{"compound": "gas-phase dissociation Si(nPr)(OMe)3 → Si(OMe)3 + nPr", "method": "r²SCAN-D4//ωB97X-D3(BJ)", "remark": "not checked against measurements", "BDE at 0 K [eV]": 3.62}
{"compound": "amorphous InGaZnO4", "system": "O atom (bonded to 2 In and 1 Ga; 1.70 Å from the defect) at interstitial H (charge -1; as a hydroxyl; nearest metals Zn at 2.5 Å, Zn at 2.6 Å, In at 2.6 Å, In at 2.8 Å and Ga at 2.9 Å)", "method": "HSE06 on r²SCAN geometries", "remark": "such values missed their lab check; a learned potential made the glass; metals trap two of the electrons, and in HSE06 such forms are almost never as stable as charge +1; includes a lasting rearrangement of the glass", "¹⁷O quadrupole coupling constant (C_Q) [MHz]": 3.51}
{"compound": "polar orthorhombic (Pca21) Hf0.5Zr0.5O2 with Gd on 6.25% of the cation sites, Sc on 6.25% of the cation sites and compensating vacancies on 3.12% of the O sites", "system": "stress-free, one quasi-random Hf14Zr14Gd2Sc2O62 cell", "method": "r²SCAN+rVV10", "remark": "the polar phase is strongly distorted", "volumetric mass density [g/cc]": 7.936, "effective frequency of the polar lattice vibrations [cm⁻¹]": 275}
{"compound": "TiN(001)/m-HfO2(010)/TiN(001) stack with 3.7 extra O atoms per nm²", "system": "Hf atom (bonded to 5 O at 1.99 to 2.19 Å and 1 F at 2.02 Å; bonded to the added F; 3.6 Å into the monoclinic HfO2(010) from the electrode's outer plane) at interstitial F (2.6 Å into the monoclinic HfO2(010) from the electrode's outer plane) in a stack", "method": "PBEsol ΔSCF on r²SCAN geometries", "remark": "atoms' shifts narrowly missed their lab check; one small model of the interface; includes a wider rearrangement of the stack; the shift's zero is unsure by a few tenths of an eV; the frozen core made Hf's shifts 21% too large in test molecules", "Hf 4f binding energy shift referenced to the average in defect-free monoclinic HfO2(010) at 3–5.5 Å from the metal [eV]": -0.41, "Hf 4f binding-energy shift excluding final-state screening, referenced to the average 3 to 5.5 Å from the metal in monoclinic HfO2(010) without the defect [eV]": -0.59, "final-state contribution to the Hf 4f core-level shift relative to the average line 3 to 5.5 Å from the metal in defect-free monoclinic HfO2(010) [eV]": 0.18}
{"compound": "B–F bond scission in adsorbed BF on Mo(110) with a B precoverage of 23.2 × 10^14 cm⁻²", "system": "simulation cell of 1.12 nm² in the surface plane", "method": "harmonic transition-state theory on optB88-vdW//rev-vdW-DF2", "remark": "the same calculation in rev-vdW-DF2 missed its lab check on clean surfaces' barriers; the barrier may be too high, as the path starts above the reactants' lowest state", "log10 of the forward rate constant in s⁻¹ at 200 °C": -1.9, "log10 of the forward rate constant in s⁻¹ at 300 °C": 0.6, "log10 of the forward rate constant in s⁻¹ at 400 °C": 2.4, "lg(k_rev/s⁻¹) at 300 °C, site-normalised, unit coverages": 1.0}
{"compound": "bare NiAl(110)", "system": "recoil ejection of Al from the surface, kick along the outward normal to the Al atom, which has 6 Al-Ni and 4 Al-Al bonds to the surface and is outermost, 0.92 nm² cell at 0 K", "method": "r²SCAN+rVV10 on r²SCAN geometries", "remark": "not checked against measurements", "unrelaxed binding energy of Al (cost of removal as a neutral atom, all atoms fixed) [eV]": 6.47}
{"compound": "amorphous oxide of In and Ga in the atomic ratio 1:1", "system": "In atom (bonded to 6 O; to 5 O without the defect; 2.97 Å from the defect) at an O vacancy holding two H (charge +2; as one H on metal and a hydroxyl; the missing O was bonded to 1 In and 2 Ga; nearest metals In at 2.0 Å, Ga at 2.2 Å, Ga at 2.2 Å, Ga at 3.2 Å and In at 3.3 Å)", "method": "LAK on r²SCAN geometries", "remark": "such values missed their lab check, which had only other elements; a learned potential made the glass; the structure isn't a minimum in HSE06", "C_Q (e²qQ/h) of ¹¹⁵In [MHz]": -312}
{"compound": "gaseous SiCl2(NMe3)", "system": "name: dichloro(trimethylamine)silicon", "method": "B2GP-PLYP-D3(BJ)//ωB97X-D3(BJ)", "remark": "not checked against measurements", "vertical ionization energy [eV]": 8.05, "ionization energy (adiabatic) [eV]": 7.22, "adiabatic electron affinity for forming the anion as weakly bound fragments [eV]": 0.13, "vertical electron detachment energy of the weakly bound anionic fragment complex [eV]": 2.98}